- CdMoTeO6 (space group P-421m): r2SCAN+D4 exfoliation energy 31.17 meV/Å²
- monoclinic Ca₂ZnWO₆ (space group P2₁/c, monoclinic): r2SCAN+U bulk modulus 156 GPa
- red lead (Pb₃O₄): QSGW computed band gap 3.22 eV [experiment: band gap 2.14 eV (red lead)]
- Y-cesium tin triiodide(111): r2SCAN+rVV10 (remark: perhaps lowered by a distortion) surface energy 0.22 J/m2
- tetragonal Ag₆SiO₄(SO₄) (space group I4₁/amd, tetragonal), interstitial Cl: r2SCAN, against HSE06's band edges defect's acceptor level, above the valence-band top 0.71 eV, defect's deepest level, from the nearer band edge 0.20 eV
- tetragonal NdNi₂Sb₂ (space group I4/mmm, tetragonal): DFT-r2SCAN (remark: 4f moments left out) magnetic moment 0.00 μB/atom
- La6CoSn2 (space group Fm-3m): DFT-r2SCAN mean energy of a set of vacancies 1.23 eV
- rhombohedral BaCu₂Ga(112̄6) (space group R3̄m, rhombohedral): DFT-r2SCAN work function 2.85 eV
- rhombohedral Hf₃In₂N₂ (space group R3̄m, rhombohedral): DFT-r2SCAN density 11.49 g/cm³, energy above competing phases 98 meV/atom, cohesive energy 5.90 eV/atom, states at Fermi level 0.52 per eV per atom
- rhombohedral lanthanum orthoferrite: DFT-HSE06 computed band gap 3.73 eV
- hexagonal Pt₂Te (space group P6₃/mmc, hexagonal), interstitial C: DFT-r2SCAN binding energy of one added C atom -2.99 eV, volume that one added C atom takes up 16.2 Å³, change of the cell's net moment with one C atom added 0.00 μB
- Zn4Se3S (space group Pmm2): r2SCAN+rVV10 density 5.09 g/cm³, energy above competing phases 6 meV/atom, cohesive energy 3.10 eV/atom
- Ho5SbTe5 (space group C2/m): r2SCAN+rVV10 bulk modulus 57 GPa
- monoclinic Mg₆Se₅S (space group C2/m, monoclinic): G0W0 with spin-orbit coupling computed band gap 3.53 eV
- Mg17Al11Sn (space group Cm): DFT-r2SCAN magnetic moment 0.00 μB/atom
- orthorhombic HfSi₂O₆ (space group Ibam, orthorhombic): DFT-r2SCAN density 3.75 g/cm³, energy above competing phases 170 meV/atom, cohesive energy 6.78 eV/atom
- monoclinic Li₂Al₂SiO₆ (space group Cc, monoclinic): DFT-HSE06 computed least direct gap 6.40 eV, density 2.73 g/cm³, energy above competing phases 148 meV/atom
- trigonal CaAg₂S₂(101̄2) (space group P3̄m1, trigonal): DFT-r2SCAN surface energy 0.50 J/m2
- monoclinic In₇GaO₁₂ (space group C2/c, monoclinic): DFT-r2SCAN shear modulus 68 GPa, Young's modulus 179 GPa
- trigonal Y₆MgSi₂S₁₄ (space group P3, trigonal): an optimally tuned hybrid (PBE-based, with a spin-orbit correction) computed excess of the least direct gap over the band gap, by the optimally tuned hybrid 0.11 eV
- corundum-type gallia: a fit to the RPA's screening (on r2SCAN's bands) inverse range of the screening 1.51 Å⁻¹
- monoclinic Ba₂CoTeO₆ (space group C2/m, monoclinic): r2SCAN+U computed least direct gap 2.56 eV
- TbBr (space group R-3m), (0001) surface: r2SCAN+rVV10 surface energy 0.12 J/m2
- tetragonal La₄Al₃O₁₀(001) (space group I4/mmm, tetragonal): DFT-r2SCAN surface energy 0.94 J/m2